compound & case & method & result \\
\hline
InAs model cluster InCl$_{2}$(H$_{2}$O)-AsH$_{2}$ at the third transition state of its indium–arsenic bond cleavage by HBr in aqueous medium & 3 further explicit waters, etchant at 1 mol/L, its parts already together, a path on which the metal first binds the new group; at this point: In-As breaks & B3LYP-D4/C-PCM & length of the In–As bond to the leaving group 3.808 angstrom; magnitude of the imaginary frequency ν‡ 65 cm-1 \\
InAs model cluster In(OH)$_{2}$(H$_{2}$O)-AsH$_{2}$ at the third transition state of its indium–arsenic bond cleavage by H$_{2}$SO$_{4}$ in aqueous medium & 3 further explicit waters, etchant at 1 mol/L, its parts already together, a path on which the metal first binds the new group; at this point: In-O forms & B3LYP-D4/C-PCM & length of the In–As bond to the leaving group 2.635 angstrom; magnitude of the imaginary frequency ν‡ 66 cm-1; incipient In–O bond length 2.635 angstrom; angle between the forming bond and the leaving-group bond 82 degrees \\